First-principles data

compound & symmetry & system & theory & remark & formation energy E$_f$ [eV] \\
\hline
Ca$_2$IrO$_4$ & Cmmm & neutral point defect V$_{\mathrm{O}}$ (5-fold site), 28 atoms per supercell, pure elements as reference & MS-B86bl & doubtful: it includes the strain energy of another functional's geometry & 4.33 \\
ScPtAu & I4mm & neutral point defect V$_{\mathrm{Au}}$, 27 atoms per supercell, pure elements as reference & LDA+SOC & - & 1.46 \\